Compound  Method  Remark  Computed band gap energy by the Tauc method [eV]  Real part of the refractive index at 633 nm
amorphous 57.5Al2O3–34.6SiO2–7.9BaO (mol%)  r²SCAN with HSE06's shift  a learned potential made the glass  6.005  1.622